Simulation summary

Within rev-vdW-DF2, HCOO on CH2CHCH2-precovered Rh(111) (3.0 CH2CHCH2/nm²) (lateral cell area: 1.01 nm²) is found to have a shortest bond from adsorbate O to surface Rh of 2.12 Å, a longest O-C bond length within the adsorbate of 1.27 Å and a C-H bond length within the adsorbate of 1.11 Å.